formula & space group & functional & theoretical bandgap with any SOC correction, minus the depth of the hole polaron level [eV] \\
\hline
RbC3O3 & C2/m & derived from HSE06, and from the study of self-trapping (r2SCAN, with the carrier's self-interaction removed), with any spin-orbit correction & 0.50 \\
RbSH & No. 11 & derived from HSE06, and from the study of self-trapping (r2SCAN+rVV10, with the carrier's self-interaction removed), with any spin-orbit correction & 1.99 \\
Mg3Al14O24 & Cm & derived from HSE06, and from the study of self-trapping (r2SCAN, with the carrier's self-interaction removed), with any spin-orbit correction & 3.85 \\
Cs$_{3}$HTe$_{2}$ & No. 14 & derived from HSE06, and from the study of self-trapping (r2SCAN+rVV10, with the carrier's self-interaction removed), with any spin-orbit correction & 1.88 \\
K2Ti4O9 & C2/m & derived from HSE06, and from the study of self-trapping (r2SCAN, with the carrier's self-interaction removed), with any spin-orbit correction & 2.60 \\
KOCN & No. 46 & derived from HSE06, and from the study of self-trapping (r2SCAN, with the carrier's self-interaction removed), with any spin-orbit correction & 4.54 \\
Bi$_{2}$MgTiO$_{6}$ & No. 146 & derived from HSE06, and from the study of self-trapping (r2SCAN+rVV10, with the carrier's self-interaction removed), with any spin-orbit correction & 2.30 \\
BaZn2O3 & Immm & derived from HSE06, and from the study of self-trapping (r2SCAN, with the carrier's self-interaction removed), with any spin-orbit correction & 2.11 \\